Within DFT-r2SCAN, Rb2Cd2OSe2 (space group C2/m) is found to have a volume of 27.2 Å³ per atom.

BaSrPo2 (space group P4/mmm) was studied in MS2, where its volume equals 42.8 Å³ per atom.

trigonal Ca2BaBr6 (space group P-31m) was studied in DFT-HSE06, where its volume equals 37.5 Å³ per atom.

tetragonal Al2Mg6Sr (space group P4/mmm) was studied in MS-B86bl, where its volume equals 25.1 Å³ per atom.

orthorhombic Cu3NiNb2Ti2 (space group Pmm2) was studied in SevenNet-0 (machine-learned potential), where its volume equals 14.5 Å³ per atom.

Within PET-OMat-S (machine-learned potential), NiGaSn2O6 (space group R3) is found to have a volume of 11.9 Å³ per atom.

Within DFT-r2SCAN, cubic CoUPbBaO6 (space group F-43m) is found to have a volume of 14.2 Å³ per atom.

Within r²SCAN+D3(BJ), triclinic In2K2IBr5 (space group P1) is found to have a volume of 36.6 Å³ per atom.

Pt3Pd7 (space group C2/m) was studied in DFT-PBEsol, where its volume equals 14.7 Å³ per atom.

Within DFT-PBEsol, hexagonal Al3CuCoPdHf3 (space group P-6) is found to have a volume of 15.9 Å³ per atom.

Within GFN1-xTB (tight binding), monoclinic Ti4C3Sb (space group C2/m) is found to have a volume of 11.1 Å³ per atom.

TaRuSi (space group P21/m) was studied in DFT-r2SCAN, where its volume equals 14.6 Å³ per atom.

MgSe2 (space group C2/m) was studied in MS0 (remark: doubtful: it relaxed to a cell whose proportions differ from the given one's by over 8%), where its volume equals 24.8 Å³ per atom.

orthorhombic Ir4V2Ti2ScY (space group C222) was studied in DFT-HSE06, where its volume equals 18.0 Å³ per atom.

tetragonal PbAgCs2BrCl5 (space group I4) was studied in DFT (LDA), where its volume equals 29.0 Å³ per atom.

Sc6GeTe5 (space group C2/m) was studied in PET-OMat-S (machine-learned potential), where its volume equals 25.1 Å³ per atom.

trigonal Al2Cu4Ti3 (space group P-3m1) was studied in SevenNet-l3i5 (machine-learned potential), where its volume equals 14.0 Å³ per atom.

Within DFT-r2SCAN, monoclinic GaAl3Hg2Se4Te4 (space group C2) is found to have a volume of 29.6 Å³ per atom.

IrNi3CuAl5 (space group P4mm) was studied in MACE-MPA-0 (machine-learned potential), where its volume equals 12.6 Å³ per atom.

orthorhombic WTi (space group Cmme) was studied in DFT-PBEsol, where its volume equals 16.0 Å³ per atom.

Within DFT-PBEsol, BaSiGe (space group P2/c) is found to have a volume of 26.0 Å³ per atom.

tetragonal Ag5Zr3 (space group P4/mmm) was studied in EAM (force field) (remark: doubtful: it relaxed to a cell whose proportions differ from the given one's by over 8%), where its volume equals 19.7 Å³ per atom.

tetragonal Ru4VZr5 (space group P4/mmm) was studied in MACE-MPA-0 (machine-learned potential) (remark: not the ground state), where its volume equals 17.8 Å³ per atom.

trigonal Sn2Li6SiF18 (space group P3) was studied in DFT-PBEsol, where its volume equals 11.0 Å³ per atom.